Calculated properties

B3LYP-D4/C-PCM with 12 explicit outer waters run on aqueous [RuBr2(H2O)4]⁺, octahedral, doublet finished: average Ru–Br bond length = 2.520 Å, mean ruthenium–oxygen distance for inner-sphere water ligands = 2.087 Å, hydrogen-bond number NHB (donor: solute, acceptor: outer waters) = 8, nHB accepted from outer-shell waters = 3